First-principles data

formula & case & functional & remark & (0/-1) charge transition level above the VBM of β-Ga2O3 [eV] \\
\hline
interstitial H near the interface of amorphous Al2O3 on β-Ga2O3(-201) & 1.2 Å into the amorphous Al2O3 from interface 2, bonded to 1 O at charge +1, bonded to 1 Ga at charge -1 & HISS & one site in one model; a metastable level in HSE06; the same calculation in HSE06 missed its lab check & 2.82 \\